First-principles data

Crystal  Space group  System  Functional  Density of states within about 0.2 eV of the Fermi level [states/eV per atom]
ordered Nb0.5Ta1.5Si  Fmm2, orthorhombic  keeping the HfTa3Si2 lattice  BEEF-vdW  0.609